{"compound": "HfO2", "space_group": "Pca21", "system": "at 5 GPa", "method": "PBEsol", "electron band mass [m0]": 1.69}